At the PBE level, Fe3SnGe (R3m) (-0.75% biaxial strain in the (0001) plane) shows a lattice constant a of 5.144 Å, a lattice constant c of 19.40 Å, a density of 8.040 g/cm³, a mean distance to the nearest neighbour of 2.542 Å, a shortest distance from Sn to its first shell of neighbours of 2.581 Å and a longest distance from Sn to its first shell of neighbours of 2.778 Å.
According to rev-vdW-DF2, ScBN2 (P-6m2) (remark: without LO-TO splitting) has a highest zone-center phonon frequency of 947 cm-1.